Relaxed structures from a DFT study of S on P's site at the In core of the 90° Shockley partial in InP (F-43m)

They can include metastable forms and reference structures, such as a clean host or a free molecule. Learned potentials proposed many of the starting structures, and made any amorphous part.

The defect in the dipole's cell (In288P287S, charge +2, net moment 1 μB), relaxed in r2SCAN:
576
Lattice="20.4103 -20.5032 0.021 22.9027 20.5032 -0.0398 0 0 16.707" pbc="T T T"
In 23.608 -16.641 0.013
P 11.419 -10.671 0.021
P 21.139 -7.261 0.003
P 28.305 -7.262 0.001
In 8.953 -6.395 0.017
In 23.549 -6.397 0.001
In 30.705 -6.428 0.023
P 30.784 -3.863 0.009
P 37.696 -3.93 -0.002
P 8.864 -3.821 0.031
P 23.695 -3.837 -0.003
In 3.963 -2.994 0.012
In 18.933 -2.986 0
P 19.337 -0.449 0.007
P 36.881 2.935 -0.008
P 22.065 2.988 -0.008
In 17.378 3.902 -0.006
In 24.485 3.864 -0.012
P 17.438 6.443 0.003
P 24.596 6.419 -0.006
P 31.884 6.358 0.038
In 34.307 7.246 -0.008
In 19.832 7.282 -0.005
In 27.018 7.261 -0.001
P 12.648 9.796 -0.015
P 19.841 9.832 0.003
P 27.052 9.825 -0.007
In 15.044 10.63 0.031
In 22.237 10.691 -0.01
In 29.472 10.673 0.006
P 29.441 13.242 -0.016
P 22.185 13.25 -0.017
In 17.393 14.026 -0.004
In 24.587 14.098 -0.021
In 19.641 17.492 -0.033
P 3.555 -0.448 0.053
In 8.234 0.438 0.076
In 31.867 3.777 0.112
P 15.007 13.177 0.088
In 14.555 0.593 0.189
In 33.187 -3.086 0.288
P 33.938 -0.614 0.901
In 12.043 0.626 1.415
P 36.011 -0.63 1.74
P 12.748 -3.714 1.947
In 12.675 -6.304 2.037
P 30.051 -0.498 2.005
In 25.383 0.446 1.991
In 40.856 0.449 2.034
P 11.426 3.055 1.993
In 6.759 3.889 2.019
In 13.793 3.962 2.038
In 9.069 7.292 2.027
In 23.227 17.508 2.049
P 22.86 20.057 2.041
P 17.628 -17.507 2.086
In 20.034 -16.644 2.093
P 19.914 -14.093 2.09
P 27.093 -14.072 2.067
In 15.029 -13.268 2.097
In 22.315 -13.232 2.09
P 15.037 -10.687 2.093
P 22.287 -10.68 2.087
P 29.451 -10.676 2.077
In 31.862 -9.893 2.087
In 10.216 -9.778 2.114
In 17.464 -9.826 2.094
In 24.686 -9.819 2.087
P 31.846 -7.358 2.092
P 17.519 -7.259 2.1
P 24.723 -7.266 2.086
P 10.235 -7.185 2.102
In 19.947 -6.405 2.093
In 27.122 -6.419 2.085
P 27.228 -3.862 2.076
P 5.215 -3.834 2.108
P 20.1 -3.845 2.098
In 36.517 -3.143 2.101
In 22.526 -2.968 2.081
In 29.625 -3.038 2.093
In 15.284 -2.94 2.064
P 15.853 -0.44 2.142
P 22.939 -0.428 2.06
In 4.755 0.448 2.129
In 18.246 0.429 2.122
P 4.396 2.985 2.071
P 18.494 2.982 2.086
P 25.705 2.992 2.063
In 35.544 3.718 2.079
In 28.161 3.822 2.072
In 20.894 3.853 2.085
P 35.508 6.316 2.067
P 20.999 6.409 2.086
P 28.241 6.39 2.081
P 13.841 6.487 2.079
In 30.675 7.232 2.131
In 16.251 7.271 2.092
In 23.401 7.276 2.084
P 16.247 9.813 2.115
P 23.433 9.836 2.082
P 30.706 9.816 2.095
In 18.639 10.664 2.093
In 25.844 10.687 2.081
P 18.588 13.216 2.093
P 25.808 13.251 2.071
In 20.973 14.085 2.075
In 28.222 14.103 2.078
P 20.843 16.642 2.056
In 34.227 -6.537 2.222
In 7.634 -2.962 2.152
P 7.212 -0.413 2.224
P 33.035 2.883 2.249
P 34.168 -4 2.41
In 32.354 0.415 2.65
P 12.177 -0.395 3.853
In 28.829 0.427 4.037
In 37.088 0.427 3.989
In 11.611 -2.901 4.098
P 26.443 -0.439 4.13
P 39.574 -0.437 4.052
P 14.904 2.985 4.119
P 36.852 2.97 4.147
P 7.915 3.119 4.142
In 39.289 3.839 4.128
In 10.305 3.966 4.093
P 10.263 6.494 4.12
P 24.44 16.643 4.141
In 19.641 17.526 4.132
P 21.233 -17.517 4.178
In 23.622 -16.645 4.182
P 16.277 -14.104 4.178
P 23.508 -14.099 4.176
In 18.695 -13.245 4.177
In 25.901 -13.247 4.167
P 11.422 -10.684 4.194
P 18.678 -10.686 4.177
P 25.858 -10.7 4.172
In 28.252 -9.865 4.168
In 13.835 -9.774 4.172
In 21.09 -9.828 4.175
P 21.142 -7.271 4.175
P 28.251 -7.327 4.174
P 13.863 -7.186 4.154
In 30.663 -6.59 4.187
In 16.316 -6.372 4.184
In 23.547 -6.402 4.171
In 9.025 -6.277 4.195
P 30.643 -4.067 4.166
P 37.708 -3.903 4.203
P 16.432 -3.806 4.193
P 23.688 -3.847 4.167
P 9.056 -3.663 4.197
In 3.936 -3.004 4.187
In 18.903 -2.969 4.18
In 26.093 -2.985 4.162
P 3.55 -0.456 4.173
P 19.345 -0.435 4.236
In 1.137 0.438 4.152
In 14.641 0.427 4.201
In 21.782 0.437 4.176
P 29.356 2.946 4.183
P 22.08 2.986 4.166
In 17.309 3.835 4.165
In 24.5 3.854 4.155
P 31.879 6.348 4.242
P 17.403 6.392 4.181
P 24.612 6.417 4.164
In 19.802 7.249 4.173
In 34.309 7.23 4.163
In 12.664 7.304 4.168
In 27.032 7.273 4.166
P 12.644 9.837 4.175
P 19.827 9.805 4.177
P 27.076 9.843 4.164
In 15.055 10.621 4.211
In 22.222 10.673 4.171
In 29.498 10.715 4.175
P 22.175 13.232 4.163
P 29.504 13.3 4.159
In 17.397 14.045 4.188
In 24.575 14.085 4.158
In 8.271 0.615 4.332
In 31.85 3.768 4.332
P 15.029 13.158 4.264
In 32.928 -3.123 4.49
P 32.254 -0.634 5.128
In 10.97 0.628 5.816
P 30.175 -0.63 5.949
P 36.129 -0.501 6.135
In 40.821 0.435 6.144
In 29.585 -3.124 6.239
In 25.354 0.46 6.246
P 4.395 2.989 6.247
P 11.425 3.088 6.193
In 20.887 3.841 6.249
In 13.846 3.881 6.235
In 28.127 3.851 6.244
P 13.834 6.428 6.243
In 9.071 7.292 6.222
P 25.804 13.24 6.243
In 20.972 14.092 6.248
In 28.217 14.092 6.241
P 20.836 16.652 6.224
In 23.221 17.519 6.225
P 22.856 20.07 6.189
P 17.603 -17.517 6.259
In 20.016 -16.656 6.263
P 19.903 -14.101 6.267
P 27.091 -14.063 6.268
In 15.072 -13.224 6.267
In 22.307 -13.242 6.266
P 15.054 -10.656 6.257
P 22.279 -10.688 6.266
P 29.453 -10.672 6.259
In 31.858 -9.868 6.289
In 10.217 -9.782 6.282
In 17.481 -9.816 6.264
In 24.678 -9.827 6.257
P 17.532 -7.257 6.258
P 24.709 -7.276 6.262
P 31.847 -7.331 6.299
P 10.233 -7.191 6.281
In 19.957 -6.405 6.262
In 27.111 -6.446 6.265
In 12.672 -6.312 6.263
P 27.192 -3.894 6.262
P 5.209 -3.849 6.263
P 20.107 -3.849 6.256
P 12.739 -3.718 6.264
In 7.628 -2.968 6.265
In 22.531 -2.977 6.258
In 36.51 -3.048 6.275
In 15.251 -2.916 6.299
P 7.064 -0.449 6.316
P 22.945 -0.438 6.261
In 4.661 0.442 6.267
In 18.101 0.435 6.302
P 18.475 2.978 6.256
P 25.686 3.003 6.253
In 35.639 3.842 6.278
In 6.761 3.9 6.266
P 20.997 6.4 6.259
P 28.231 6.411 6.262
P 35.558 6.403 6.254
In 16.236 7.254 6.273
In 23.402 7.265 6.251
In 30.662 7.257 6.307
P 16.242 9.8 6.298
P 23.433 9.826 6.255
P 30.701 9.832 6.27
In 18.637 10.649 6.266
In 25.844 10.676 6.252
P 18.595 13.2 6.266
In 34.24 -6.526 6.368
P 15.622 -0.373 6.403
P 33.22 2.939 6.431
P 34.194 -3.983 6.486
In 33.848 0.463 6.821
P 10.539 -0.467 8.089
In 29.127 0.436 8.191
In 37.366 0.404 8.169
P 21.224 -17.52 8.349
In 23.611 -16.647 8.35
In 25.894 -13.195 8.341
P 25.876 -10.65 8.347
In 28.279 -9.812 8.345
P 13.895 -7.23 8.328
In 16.338 -6.399 8.349
P 16.484 -3.842 8.342
P 23.696 -3.837 8.349
In 18.933 -2.985 8.35
In 26.102 -2.958 8.343
In 11.286 -2.946 8.267
P 39.756 -0.453 8.279
P 19.345 -0.449 8.34
P 26.638 -0.431 8.26
In 1.127 0.432 8.336
In 21.756 0.441 8.327
P 36.881 2.936 8.345
P 7.934 2.998 8.332
P 22.066 2.989 8.342
P 29.39 2.976 8.311
P 15.003 3.108 8.344
In 10.288 3.931 8.308
In 24.486 3.864 8.34
In 39.293 3.854 8.322
P 24.597 6.419 8.347
P 10.256 6.464 8.306
In 34.307 7.246 8.347
In 12.662 7.265 8.333
In 19.835 7.284 8.35
P 12.651 9.801 8.341
P 27.052 9.823 8.347
In 22.238 10.692 8.344
P 29.441 13.238 8.338
P 22.185 13.251 8.337
In 17.395 14.027 8.35
In 24.588 14.1 8.33
P 24.459 16.66 8.311
In 19.641 17.493 8.321
P 16.281 -14.091 8.36
P 23.513 -14.093 8.351
In 18.7 -13.236 8.359
P 11.418 -10.671 8.377
P 18.677 -10.676 8.357
In 13.844 -9.804 8.352
In 21.09 -9.82 8.355
P 21.139 -7.261 8.356
P 28.305 -7.26 8.354
In 8.952 -6.391 8.371
In 23.549 -6.398 8.353
In 30.705 -6.427 8.377
P 30.785 -3.862 8.363
P 37.697 -3.928 8.352
P 8.861 -3.829 8.373
In 3.963 -2.988 8.354
P 3.57 -0.44 8.387
In 8.176 0.441 8.427
In 17.383 3.907 8.352
P 17.441 6.447 8.36
P 31.883 6.357 8.392
In 27.018 7.26 8.353
P 19.842 9.834 8.357
In 15.047 10.634 8.387
In 29.471 10.671 8.36
P 15.009 13.18 8.442
In 31.867 3.777 8.466
In 33.188 -3.085 8.642
In 14.555 0.598 8.552
P 33.938 -0.614 9.256
In 12.068 0.611 9.82
P 36.012 -0.629 10.094
P 12.761 -3.725 10.29
In 25.383 0.446 10.344
P 17.63 -17.507 10.439
In 20.036 -16.645 10.441
P 19.915 -14.093 10.443
P 27.083 -14.048 10.418
In 22.317 -13.234 10.439
P 15.038 -10.687 10.446
P 22.288 -10.68 10.439
P 29.45 -10.668 10.432
In 31.862 -9.89 10.443
In 17.465 -9.825 10.447
In 24.686 -9.817 10.439
P 31.847 -7.355 10.447
P 24.723 -7.264 10.439
In 19.947 -6.403 10.445
In 27.122 -6.417 10.438
In 12.679 -6.309 10.388
P 27.228 -3.86 10.429
P 20.099 -3.843 10.45
In 22.525 -2.967 10.433
In 29.624 -3.037 10.447
In 15.293 -2.933 10.412
P 30.05 -0.497 10.36
P 22.938 -0.426 10.409
In 40.863 0.449 10.387
P 4.386 2.99 10.416
P 11.426 3.045 10.375
P 18.506 2.984 10.438
P 25.706 2.993 10.416
In 35.545 3.718 10.432
In 28.162 3.822 10.426
In 6.74 3.918 10.386
In 20.901 3.856 10.437
In 13.791 3.955 10.406
P 35.509 6.316 10.422
P 21.004 6.412 10.44
P 28.242 6.391 10.435
P 13.843 6.483 10.437
In 9.063 7.301 10.386
In 16.251 7.271 10.449
In 23.405 7.279 10.438
P 23.436 9.838 10.435
P 30.706 9.818 10.449
In 18.639 10.665 10.447
In 25.846 10.69 10.434
P 18.589 13.217 10.447
P 25.811 13.254 10.423
In 20.974 14.086 10.429
In 28.225 14.109 10.426
P 20.844 16.644 10.41
In 23.228 17.51 10.399
P 22.87 20.06 10.387
In 15.03 -13.268 10.45
In 10.216 -9.774 10.471
P 17.519 -7.257 10.452
P 10.236 -7.181 10.458
P 5.22 -3.829 10.452
In 36.517 -3.142 10.456
In 7.635 -2.937 10.481
P 15.898 -0.442 10.474
In 18.276 0.43 10.463
In 4.769 0.454 10.466
In 30.676 7.233 10.485
P 16.248 9.813 10.47
In 34.228 -6.536 10.577
P 7.209 -0.398 10.617
P 33.035 2.883 10.603
P 34.169 -3.998 10.764
In 32.353 0.415 11.004
P 12.309 -0.413 12.209
In 37.09 0.428 12.342
In 11.662 -2.884 12.445
P 39.577 -0.437 12.403
In 28.827 0.428 12.392
P 21.227 -17.518 12.532
In 23.613 -16.642 12.523
P 16.278 -14.104 12.532
P 23.506 -14.096 12.53
In 18.697 -13.245 12.529
In 25.897 -13.237 12.523
P 11.423 -10.683 12.549
P 18.679 -10.685 12.53
P 25.855 -10.692 12.528
In 28.25 -9.86 12.523
In 13.837 -9.775 12.526
In 21.091 -9.828 12.528
P 21.141 -7.27 12.529
P 28.25 -7.323 12.528
P 13.866 -7.187 12.507
In 30.663 -6.588 12.541
In 16.317 -6.37 12.537
In 23.547 -6.402 12.526
In 9.032 -6.256 12.546
P 30.643 -4.066 12.52
P 16.435 -3.805 12.545
P 23.686 -3.846 12.521
P 9.073 -3.624 12.537
In 3.939 -3.001 12.522
In 18.905 -2.966 12.533
In 26.092 -2.984 12.516
P 3.56 -0.452 12.518
P 26.439 -0.437 12.484
In 1.137 0.438 12.504
In 14.715 0.41 12.549
In 21.79 0.438 12.531
P 29.355 2.947 12.537
P 14.924 2.976 12.473
P 22.085 2.988 12.52
P 36.854 2.97 12.501
P 7.867 3.093 12.483
In 17.317 3.838 12.517
In 39.291 3.84 12.481
In 24.504 3.857 12.509
In 10.258 3.953 12.463
P 17.409 6.393 12.535
P 24.615 6.42 12.518
P 10.254 6.486 12.472
In 34.31 7.23 12.517
In 12.655 7.295 12.523
In 19.806 7.252 12.527
In 27.034 7.277 12.52
P 12.642 9.831 12.528
P 19.829 9.808 12.531
P 27.08 9.849 12.518
In 22.225 10.676 12.524
In 29.502 10.722 12.528
P 22.177 13.235 12.517
P 29.511 13.312 12.51
In 17.396 14.044 12.541
In 24.577 14.089 12.508
P 24.443 16.648 12.494
In 19.641 17.526 12.485
P 37.708 -3.903 12.557
P 19.355 -0.434 12.59
P 31.88 6.349 12.596
In 15.052 10.618 12.565
P 15.029 13.156 12.618
In 8.414 0.586 12.676
In 31.849 3.769 12.686
In 32.928 -3.122 12.843
P 32.253 -0.634 13.482
In 10.866 0.594 14.021
P 30.174 -0.63 14.303
P 36.129 -0.501 14.487
In 40.82 0.436 14.497
P 11.425 3.041 14.523
P 22.857 20.071 14.542
P 17.603 -17.516 14.614
In 20.016 -16.655 14.618
P 19.903 -14.101 14.622
P 27.086 -14.056 14.624
In 15.072 -13.223 14.621
In 22.307 -13.242 14.62
P 15.055 -10.655 14.612
P 22.278 -10.688 14.621
P 29.451 -10.67 14.613
In 31.857 -9.869 14.641
In 10.218 -9.778 14.634
In 17.481 -9.815 14.617
In 24.677 -9.827 14.615
P 17.532 -7.254 14.612
P 24.709 -7.275 14.618
P 10.234 -7.184 14.631
In 19.956 -6.403 14.616
In 27.11 -6.445 14.62
In 12.677 -6.312 14.617
P 27.191 -3.893 14.616
P 5.208 -3.83 14.613
P 20.105 -3.847 14.612
P 12.748 -3.722 14.623
In 29.584 -3.124 14.593
In 7.639 -3.038 14.614
In 22.531 -2.975 14.613
In 36.51 -3.049 14.628
P 22.941 -0.436 14.622
In 4.557 0.477 14.639
In 25.352 0.46 14.602
P 4.386 3.014 14.605
P 18.483 2.979 14.61
P 25.686 3.004 14.609
In 20.892 3.843 14.604
In 35.64 3.842 14.631
In 6.759 3.91 14.588
In 13.825 3.862 14.572
In 28.127 3.853 14.598
P 13.832 6.413 14.592
P 21.001 6.403 14.612
P 28.232 6.413 14.616
P 35.559 6.403 14.607
In 16.231 7.249 14.623
In 9.068 7.294 14.569
In 23.405 7.269 14.605
P 23.437 9.831 14.609
P 30.702 9.836 14.623
In 18.635 10.648 14.619
In 25.849 10.683 14.605
P 18.595 13.199 14.619
P 25.81 13.25 14.596
In 20.972 14.091 14.601
In 28.224 14.097 14.592
P 20.837 16.652 14.578
In 23.222 17.519 14.578
P 31.847 -7.332 14.653
In 34.239 -6.526 14.721
In 15.26 -2.918 14.656
S 6.966 -0.459 14.699
In 18.121 0.436 14.663
In 30.663 7.259 14.66
P 16.241 9.795 14.651
P 34.193 -3.983 14.839
P 15.653 -0.38 14.768
P 33.221 2.939 14.784
In 33.847 0.464 15.174
P 10.557 -0.464 16.356
In 29.127 0.436 16.545
In 37.365 0.404 16.521
In 11.291 -2.936 16.619
P 39.754 -0.454 16.631
P 26.639 -0.431 16.615
In 10.291 3.915 16.615
P 10.252 6.451 16.65
P 21.223 -17.519 16.708
P 16.281 -14.091 16.714
P 23.512 -14.09 16.709
In 18.699 -13.235 16.713
In 25.896 -13.201 16.703
P 18.676 -10.676 16.711
P 25.877 -10.655 16.704
In 13.844 -9.803 16.707
In 21.09 -9.82 16.709
In 28.279 -9.813 16.7
P 13.894 -7.228 16.686
In 16.338 -6.399 16.706
P 16.484 -3.843 16.704
In 26.102 -2.958 16.697
In 1.108 0.433 16.7
In 21.752 0.441 16.691
P 7.929 2.975 16.651
P 29.39 2.976 16.665
P 14.996 3.103 16.687
In 39.292 3.854 16.677
In 12.658 7.258 16.676
P 24.459 16.659 16.665
